DFT results

clean RuAl(110) surface, surface Ru atom (bonded to H, 6 Al and 4 Ru, and to C of the adsorbate; 0.1 Å above the adsorbate-free surface's top heavy atom; one of 2 alike) beside intact adsorbed Sn(NMe2)4, adsorbate coverage of 1.00 per nm² by RPBE ΔSCF on r²SCAN+rVV10 geometries (remark: its lab check passed, but had no case like this; partly dissociated, with a bond stretched by over 18%; at best metastable, as a reacted form is lower) → ΔEB(Ru 3d5/2) relative to the substrate line 0.04 eV